PbZrO3 (Pbam), interstitial Ru | DD-RSH-CAM (remark: this charge state isn't settled) | distance from the Ru atom to its nearest neighbour, O (charge -2): 2.10 Å | distance from the Ru atom to its nearest neighbour, O (charge -4): 2.11 Å
MgZnO2 (Pmc21), Ru on Zn's site, an ordered alloy | DD-RSH-CAM | distance from the Ru atom to its nearest neighbour, O (charge +3): 1.75 Å | displacement of the Ru atom from the lattice site (charge +3): 0.30 Å | distance from the Ru atom to its nearest neighbour, O (charge +2): 1.85 Å | displacement of the Ru atom from the lattice site (charge +2): 0.31 Å | distance from the Ru atom to its nearest neighbour, O (charge +1): 2.00 Å | displacement of the Ru atom from the lattice site (charge +1): 0.30 Å